First-principles data

1. Pt-Sn-Bi compound Pt₂SnBi (P6̄m2): r²SCAN+rVV10 formation energy per atom -0.42 eV per atom
2. Zr2Ta (P-3m1): DFT-r2SCAN formation energy per atom 0.18 eV per atom
3. Ru-Ir-Sn compound RuIrSn₈ (C222), (111) face: DFT-r2SCAN specific surface energy 0.69 J/m2
4. KBaZrTaO₆ (P4/nmm): DFT-HSE06 theoretical minimum direct band gap 4.21 eV
5. AuRhS₂ (gold rhodium sulfide) (R3m), (101̄7) face: r²SCAN+rVV10 (remark: perhaps lowered by a distortion) specific surface energy 0.60 J/m2
6. AgCd2InS4 (Cm): DFT-HSE06 theoretical E_gap 1.26 eV
7. SrLa₇Cr₄Ru₄O₂₄ (P1), neutral vacancy on the oxygen sublattice: DFT-r2SCAN ΔM_tot per vacancy 0.00 μB
8. Li-Tb-Ni compound LiTb₄Ni (P4/mcc), (210) face: DFT-r2SCAN (remark: perhaps lowered by a distortion) specific surface energy 0.78 J/m2